Calculated properties

| formula | space group | case | method | result |
|---|---|---|---|---|
| trigonal MgCdSSe | P3m1, No. 156 | under biaxial strain of -1.5% in the (0001) plane | r²SCAN | minimum optical phonon frequency ω_min at the Γ point (imaginary modes negative) 56.10 cm-1; κl,avg (300 K) 9.357 W/(m·K); lattice thermal conductivity perpendicular to the c axis at 300 K 10.37 W/(m·K); κL,c(300 K) 7.327 W/(m·K); orientation-averaged phonon thermal conductivity at 300 K for isotopically pure material 9.697 W/(m·K) |
| MgMn2Se2Te | Imm2 | on the lattice of MgZn2Se2Te | PBEsol | minimum optical phonon frequency ω_min at the Γ point (imaginary modes negative) 37.07 cm-1 |